First-principles data

| formula | symmetry | functional | remark | E_f [eV per atom] |
|---|---|---|---|---|
| Ag2TeO4 (silver(I) tellurate) | Fddd | BLYP | doubtful: it includes the strain energy of another functional's geometry | -0.40 |
| Sr2Mg2CdAgSn4 | C222 | DFT-LDA | - | -0.46 |
| KIrSe2 | P-3m1 | DFT-LDA | - | -0.67 |
| ordered Sc0.5In0.25Ga0.25N | C2/m | PET-OMat-S (machine-learned potential) | - | -0.87 |
| ZrPtS2Se2 | P3m1 | r2SCAN+D3(BJ) | - | -1.09 |
| 2H-AuAlO2 | - | r2SCAN meta-GGA | - | -2.08 |
| ordered Na1.5Li0.5Se | P-4m2 | DFT (PBEsol) | - | -1.05 |
| ordered SrZr0.5Ti0.5O3 | Pm | MACE-MPA-0 (machine-learned potential) | - | -3.29 |
| ScPt2Cd | I-4m2 | DFT (PBEsol) | - | -0.83 |
| Pb5ZnS3Se3 | R3 | DFT (PBEsol) | - | -0.38 |
| ZnHgO2 | R-3m | RPA@r2SCAN | doubtful: it includes the strain energy of another functional's geometry | -0.98 |
| LuYO3 | P2/m | DFT-LDA | - | -3.93 |
| Ir2NiAgAl4 | Cmmm | HSE06 hybrid DFT | - | -0.74 |
| SrSnSSe | P4/mmm | r2SCAN meta-GGA | - | -1.38 |
| LiCa2AsO | P4/mmm | rMS-RPBEl | - | -1.71 |
| Mg2LaPt2 | I4/mmm | SCAN+rVV10 | - | -1.09 |
| Li3SbSe3S | Cm | rev-vdW-DF2 | - | -0.79 |
| In4Al2NSb5 | Pm | PET-OMat-S (machine-learned potential) | - | 0.02 |
| BaMg2ZnGa | I4mm | r2SCAN+D3(BJ)-ATM | - | -0.27 |
| Ti2VC | P6_3/mmc | r2SCAN meta-GGA | - | -0.40 |
| MgInZr8Cu2 | I4/mmm | r2SCAN meta-GGA | - | -0.16 |
| CaCu2O3 | Cmmm | DFT-LDA | doubtful: it includes the strain energy of another functional's geometry | -1.59 |
| NaAlS2 | R3m | LAK | doubtful: it includes the strain energy of another functional's geometry | -1.36 |
| LiAuH2 | R-3m | vdW-DF2 | - | -0.33 |